Formula; Symmetry; Case; Functional; Remark; Result
Cu2AgPt(110) slab; P4/mmm; film 7.9 angstroms in thickness; rev-vdW-DF2; -; electron work function 5.10 eV
Ti2ZrBa3O9; Amm2; neutral barium vacancy (site 2 of 2), periodic cell with 30 atoms; DFT (PBEsol); doubtful: the moment doesn't fit the electron count, so bands are partly filled on this k-mesh; "total spin moment per cell 1.268 μ_B; highest spin moment of any atom 0.204 μ_B"